gas-phase dissociative electron attachment e⁻ + PMe2(iPr) → PMe2⁻ + iPr by ωB97M-V//ωB97X-D3(BJ) (remark: not checked against measurements) -> thermochemical threshold energy at 0 K 2.32 eV
sp²-bonded a-BN, one He atom, at one cell's lowest site, centred 3.08 Å from the nearest atom of the undisturbed glass, closest contact He to B 3.08 Å by PBE0-D3(BJ) on r2SCAN+rVV10 geometries (remark: not checked against measurements; the glass is a bond-switching model) -> solution energy (from the free gas, negative if bound) -0.06 eV
an α-In2Se3-type monolayer of Ga2Se3, at +4% biaxial strain, in a form with sixfold metals and the middle anion centred (AbCaB), on the polar form's lattice by HSE06 on r2SCAN+rVV10 geometries (remark: not checked against measurements) -> energy relative to the polar form 707.25 meV per 5-atom cell
initially bare amorphous HfO₂ surface at an adsorbed HF coverage of 7.5 nm⁻², 1.20 nm² cell by r2SCAN+rVV10 (remark: a rebuilt layer, which a real surface needn't reach; from a provisional projection; one patch of a glass that a learned potential made) -> mean ICOHP of the intact back bonds to O before the modification (lifted surface Hf bonded to 4 F of the added atoms) -6.46 eV, mean ICOHP of the intact back bonds to O after the modification (lifted surface Hf bonded to 4 F of the added atoms) -3.69 eV
gas-phase dissociative ionization e⁻ + GeMe2(vinyl) → GeMe(vinyl)⁺ + CH3 + 2 e⁻ by ωB97M-V//ωB97X-D3(BJ) (remark: not checked against measurements) -> thermochemical threshold energy at 0 K 9.78 eV
amorphous Si₃N₄ with 4.3×10¹⁴ cm⁻² NH₂ and 4.3×10¹⁴ cm⁻² NH, reaction [C2HN3]H* + RuO4 → [C2HN3]ORuO2(OH)* at a full inhibitor layer of 1,2,4-triazole (bound by triazole + NH2* → C2H2N3* + NH3; 3.4 per nm²), less one molecule per cell,, 1.16 nm² cell, gas at 10 Pa by transition-state theory on HSE06-D3(BJ)//r2SCAN+rVV10 (remark: not checked against measurements; its edge-sharing tetrahedra may be unusually reactive; one patch of a glass that a learned potential made; the slab has a lower form; with estimated vibrations) -> Arrhenius activation energy of the reaction from the adsorbed state (250 °C) 1.00 eV, log10 of the rate constant of the reaction from the adsorbed state in s⁻¹ (250 °C) 2.2, log10 of the reverse rate constant in s⁻¹ (250 °C) -14.5, log10 of the reaction probability per collision (250 °C) -8.3
silicon (100) surface, initially bare with p(2×2) buckled dimers, with 5.1 × 10¹⁴ Br atoms/cm² adsorbed, removal of one surface atom as SiBr4(g), 1.18 nm² cell by RPBE//r2SCAN+rVV10 (remark: not checked against measurements; an upper bound) -> removal energy (at the easiest site found, with any ligands taken from the surface) 4.62 eV
3C-silicon carbide, Sr substituting for Si by DD-RSH-CAM (remark: a charge may not be stable) -> transition level above valence band (-1/-2) 2.25 eV, transition level below conduction band (-1/-2) 0.20 eV
gas-phase reaction Mo(NEtMe)4 → MoH(NEtMe)3 + MeN=CHMe by PBE0-D3(BJ) (remark: not checked against measurements; the saddle lies below the separated products; the products need a change of spin) -> activation enthalpy at 298 K (one step) 107.3 kJ/mol, activation entropy at 298 K and 1 bar (one step) -12 J/(mol K)
gas-phase dissociative ionization e⁻ + ZrF2(NMe2) → ZrF(NMe2) + F⁺ + 2 e⁻ by CCSD(T)//ωB97X-D3(BJ) (remark: not checked against measurements; a ground state's spin is unsure) -> thermochemical threshold energy at 0 K 24.41 eV
the gas-phase dissociative electron attachment e⁻ + Sb(NMe2)2 → Sb(NMe2)⁻ + NMe2 by ωB97M-V//ωB97X-D3(BJ) (remark: not checked against measurements) -> thermochemical threshold energy at 0 K 1.01 eV
reaction HiPr-amd* → iPr-amd* + H* on Si-terminated NiSi2(111), HiPr-amd: N,N'-diisopropylacetamidine, iPr-amd: N,N'-diisopropylacetamidinate by harmonic transition-state theory on r2SCAN+rVV10//rev-vdW-DF2 (remark: the same calculation in rev-vdW-DF2 missed its lab check on barriers) -> log10 of the forward rate constant in s⁻¹ (200 °C) 6.4, log10 of the forward rate constant in s⁻¹ (300 °C) 7.6, log10 of the forward rate constant in s⁻¹ (400 °C) 8.4, log10 of the backward rate constant in s⁻¹ (300 °C, per site at unit coverages) 4.5, log10 of the reaction probability per collision from the gas (300 °C) 0.0